1. β-trisilicon tetranitride, C_N-Ge_Si complex: r2SCAN meta-GGA (remark: some electrons of C_N–Ge_Si(-3) may be the host's own) pairing energy for C_N′ + Ge_Si′′ → (C_N-Ge_Si)′′′ (> 0 is attractive) -1.01 eV
2. Mg0.489Zn0.511Se (F-43m), random alloy: r2SCAN+rVV10 average volume per atom 24.1 A^3/atom
3. Cu2(PO4)F (C2/c, #15), (001) slab, terminated by half a layer of Cu, with OF, 2 O, Cu, O, P, P, O, Cu, 2 O, OF and 2 Cu beneath: r2SCAN meta-GGA specific surface energy 0.59 J m⁻²
4. pseudowollastonite (CaSiO3) (C2/c), interstitial Si: r2SCAN with HSE06 band edges (remark: further charges may be stable) PL FWHM (300 K, hole capture, initial charge 0) 0.86 eV